First-principles data

At the HISS level, a regular As-As bond with added O near the interface of Al2O3 on As-terminated In0.5Ga0.5As(001) (1.2 Å into the In0.5Ga0.5As from interface 1, the upper As-terminated (001) face of In0.5Ga0.5As against Al2O3) (remark: one site in one model; one charge is only metastable; the passivant doesn't stay bonded at the defect; a nearby site is lower; a lower state of another sort isn't counted; includes a wider rearrangement of the stack; the same calculation in HSE06 missed its lab check) shows a transition level above valence band of In0.5Ga0.5As (0/-1) of 1.56 eV.